- rhombohedral Bi₂TeI (space group R3̄m, no. 166), (0001) in-plane biaxial strain of +0.75%: CHGNet 0.3.0+D3(BJ) (machine-learned potential) strain energy per atom 0.181 meV/atom, avg. in-plane stress (+ = tension) 0.101 GPa
- trigonal Cd₂Zn₂S₃Se (space group P3m1, no. 156), (0001) in-plane biaxial strain of +1%: PBEsol strain energy per atom 1.526 meV/atom, avg. in-plane stress (+ = tension) 1.070 GPa
- trigonal InGaAlSb₃ (space group P3m1, no. 156), (0001) in-plane biaxial strain of -3.6%: AM05 strain energy per atom 27.24 meV/atom, avg. in-plane stress (+ = tension) -4.099 GPa
- monoclinic ZnSnO₃ (zinc tin trioxide) (space group P2/c, no. 13), (001) in-plane biaxial strain of -2%: MACE-MPA-0+D3(BJ) (machine-learned potential) strain energy per atom 6.836 meV/atom, avg. in-plane stress (+ = tension) -4.901 GPa
- monoclinic ScInGa₂Al₂N₆ (space group Cm, no. 8), +1% biaxial (100) strain at constant perpendicular cell length: PBEsol strain energy per atom 2.785 meV/atom, avg. in-plane stress (+ = tension) 3.798 GPa
- monoclinic Cd₆TeS₃Se₂ (space group Cm, no. 8), (001) in-plane biaxial strain of -0.5%: Stillinger-Weber (force field) strain energy per atom 0.456 meV/atom, avg. in-plane stress (+ = tension) -0.545 GPa
- fresnoite (Ba₂TiSi₂O₈), (100) in-plane biaxial strain of -1.5%: rigid-ion Morse (force field) strain energy per atom 2.670 meV/atom, avg. in-plane stress (+ = tension) -1.993 GPa
- NiAs-type SnCu (space group P63/mmc), -1.5% uniaxial strain along [0001]: PBEsol (remark: doubtful) strain energy per atom 1.641 meV/atom